* orthorhombic NbW(110) surface [Amm2], 7.8 Å thick: SOGGA (remark: doubtful: it includes the strain energy of another functional's geometry) surface energy σ 3.5 J/m²
* trigonal Fe8MgTa3 [P3m1], neutral vacant Ta site (next to 12 Fe, 3 Mg and 1 Ta), supercell of 36 atoms: PBEsol density of electronic states g(E) within roughly 0.4 eV on either side of the Fermi level 1.213 states/eV per atom, spin polarisation near the Fermi level -4.72 %, maximum local spin moment 1.064 Bohr magnetons
* La4Pd4Zn3Sn [Pm]: PET-MAD-S 1.6 (machine-learned potential) formation energy -0.8 eV atom⁻¹
* stibnite S3Sb2 [Pnma], Br substitutional on S (3-fold site), substitution level 1/24: HSE06+D3(BJ) calculated largest E_g near the Fermi energy 1.422 eV, calculated highest occupied to lowest unoccupied eigenvalue gap 0.000 eV [experiment: undoped S3Sb2 (antimonite, Pnma): band gap 1.7 eV]
* hexagonal Ba4In6Sr [P-6m2]: rMS-RPBEl density of electronic states g(E) within roughly 0.4 eV on either side of the Fermi level 0.676 states/eV per atom
* 15R-SZn: HSE06 calculated largest E_g near the Fermi energy 3.451 eV, calculated highest occupied to lowest unoccupied eigenvalue gap 3.451 eV [experiment: SZn (sphalerite, F-43m): band gap 3.6 eV (at Γ)]
* monoclinic ordered MoSe1.6Te0.4 [Cm], two-dimensional (2D) nanosheet, 2 monolayers: r2SCAN+D3(BJ) ionisation energy 5.2 eV
* monoclinic Hf2RuSi2(010) surface [C2/m], 6.0 Å thick: HSE06 work function Φ 4.3 eV
* trigonal Mo5Nb4 [P-3m1]: optPBE-vdW density of electronic states g(E) within roughly 0.4 eV on either side of the Fermi level 0.578 states/eV per atom
* CaZrNi2Sb2 [R3m], (11-20) surface, 8.7 Å film: r2SCAN ionisation energy 3.8 eV
* orthorhombic AuCs2O4Pd(010) surface [Amm2], 13.0 Å thick: r2SCAN density of electronic states g(E) within roughly 0.2 eV on either side of the Fermi level 0.726 states/eV per atom
* trigonal F18Li6Si2Sn [P3]: HSE06 (remark: doubtful) orientationally averaged effective hole mass (harmonic average) 6.869 mₑ